First-principles data

Pd overlayer formed on Rh(100) at T = 570 K and F = 7 ML s⁻¹ | VASP (PBE) | terrace barrier: 0.694 eV | log10 of the islands per cm²: 12.22 | seed left bare at 1 ML: 5.76 % | atoms swapped into the seed: 0.0 %
palladium homoepitaxy on the (100) surface with −2% lattice strain, a growth temperature of 345 K and a growth rate of 0.001 ML/s | VASP (PBE) | terrace barrier: 0.698 eV | log10 of the islands per cm²: 12.45 | seed left bare at 1 ML: 32.5 % | atoms swapped into the seed: 0.0 %
Au deposited at 320 K and 0.001 ML/s on Pd(100) under +2% strain | VASP (PBE) | terrace barrier: 0.644 eV | log10 of the islands per cm²: 12.39 | seed left bare at 1 ML: 1.14 % | atoms swapped into the seed: 0.9 %
silver homoepitaxy on the (100) surface with +2% lattice strain, a growth temperature of 410 K and a growth rate of 100 ML/s | DFT (PBE) | terrace barrier: 0.469 eV | descent barrier: 0.453 eV